{"formula": "EuOs4B4", "sg": "P4_2/n", "xc": "r²SCAN", "absolute value of the spin moment μS at the Eu site (SOC included) [μ_B]": 6.52, "absolute value of the spin moment μS at the Os site (SOC included) [μ_B]": 0.13, "total spin magnetic moment with spin-orbit coupling [μB per formula unit]": 5.88}